DFT results

Within DFT-PBEsol, P substituting for Al at the coincidence interface of RuAl(110) with Ta-terminated WC-type TaN(0001) (solute coverage 1 atom per 1.51 nm², 6:10 coincidence cell, 24.7° rotation, TaN strained 1.6% and -0.5%) (remark: not checked against measurements; an idealized interface, with no sites tried inside the TaN) is found to have a ΔE_seg for the lowest-energy segregation site, bulk RuAl substitutional reference (negative = attractive) of -0.57 eV.
Within DD-PBE0, substitutional F on the O site in amorphous Ga-Zn-O (Ga:Zn = 1:1) (at an O site with original bond lengths of 1.83 and 1.84 Å (Ga–O) and 1.98 Å (Zn–O)) (remark: a learned potential made the glass; not checked against measurements; one site in one model; one of its charges may have a lower form; includes a lasting rearrangement of the glass) is found to have a (-1/+1) CTL below the CBM of 0.34 eV.
Within DFT-r2SCAN, substitutional P on the Si site near the Si(001) surface covered with SiO2 (2.7 Å from interface 1 on the Si side) (remark: one site in one model; includes a wider rearrangement of the stack; the same calculation in HSE06 missed its lab check) is found to have a (+1/0) charge transition level above the Si VBM of 0.34 eV.
a three-N-backbonded Ga dangling bond plus OH near the interface between SiO2 and the polar faces of GaN (distance from interface 1 0.7 Å, within GaN, (0001) Ga-face in contact with SiO2) was studied in DFT-r2SCAN (remark: one site in one model; the passivant also bonds to other atoms; its depth differs with its charge; this method missed its lab check), where its O–H separation at charge state 0 equals 0.968 angstrom, its harmonic O–H stretching wavenumber in charge state 0 equals 3726 cm^-1, its O-H stretching-mode wavenumber including anharmonicity, charge state 0 equals 3552 cm^-1, its harmonic ν̃(O–D) for defect charge 0 equals 2713 cm^-1 and its anharmonic fundamental O–²H stretch wavenumber, charge state 0 equals 2620 cm^-1.
Within DFT-HSE06, a single N-for-O substitution in an amorphous oxide with cation composition In:Ga:Zn = 3:1:1 (where the host O had one 1.92 Å bond to Zn and two bonds to In of 2.06 and 2.08 Å) (remark: a learned potential made the glass; not checked against measurements, and a related check on crystals missed; one site in one model; includes a lasting rearrangement of the glass) is found to have a (-1/+1) CTL above the VBM of 1.70 eV.
Within r2SCAN molecular dynamics, the recoil ejection of Pd from the surface of adsorbate-free Pd(100) (recoil atom: outermost Pd, Pd–Pd bonds to surface: 8, direction: outward normal, recoil energy: 5.426 eV, cell area: 1.21 nm², temperature: 0 K, trajectories: 1) is found to have an attractive force drawing Pd back to the surface after 16.84 fs of 1.33 eV/Å, an attractive force drawing Pd back to the surface after 35.42 fs of 1.59 eV/Å, an attractive force drawing Pd back to the surface after 52.36 fs of 1.74 eV/Å, an attractive force drawing Pd back to the surface after 75.34 fs of 1.70 eV/Å, an attractive force drawing Pd back to the surface after 102.78 fs of 1.38 eV/Å and an attractive force drawing Pd back to the surface after 130.54 fs of 1.01 eV/Å.
Within HSE06 ΔSCF on r2SCAN+rVV10 geometries, a C atom (in C4H10N; bonded to 2 H, N and C; one of 2 alike) of reacted SiH2(NEt2)2 (split into C4H12NSi (on Si) and C4H10N (on Si)) on clean Si(100)-p(2×2) surface with asymmetric dimers (coverage = 0.42/nm2) (remark: its lab check passed, but had no case like this; other products may be lower) is found to have a C 1s core-level binding energy (CLBE, from the surface's pre-adsorption vacuum level, aligned to one measured peak) of 290.46 eV.
Within r2SCAN+rVV10//rev-vdW-DF2, the reaction Rh(EtCp)(cod)* → Rh(EtCp)* + cod* on Rh(211) precovered with 7.9 O per nm² (1.78 nm² cell, cod: 1,5-cyclooctadiene) (remark: the same calculation in rev-vdW-DF2 missed its lab check on clean surfaces' barriers; the layer rearranges into a higher form than its reference, and a lower one may exist; DFT didn't follow the whole path; the slab's lower magnetic state isn't used) is found to have an activation energy from the adsorbed reactant of 1.46 eV and an ETS − E(gas-phase reactant) of -0.42 eV.